First-principles data

GGA-PBEsol run on cesium sodium aluminum fluoride Cs2NaAlF6 (Fm-3m, cubic), neutral fluorine-site vacancy (VF), supercell of 40 atoms finished: net spin moment of the cell = 1 μB, largest spin moment on one atom = 0.055 μB
SCAN+rVV10 run on Ga2Se2Te (I41md, tetragonal), bismuth-on-tellurium substitution (BiTe), 1 in every 6 substituted finished: net spin moment of the cell = 1 μB, largest spin moment on one atom = 0.382 μB
r²SCAN run on Cu2MoBr6, Cl substituting for Br in a sheet, 1 in 24 finished: net spin moment of the cell = 8 μB, largest spin moment on one atom = 2.075 μB
vdW-DF2 run on KCdN3O6 (R3, rhombohedral), magnesium-on-potassium substitution (MgK), 1 in every 4 substituted finished: net spin moment of the cell = 0.998 μB, largest spin moment on one atom = 0.146 μB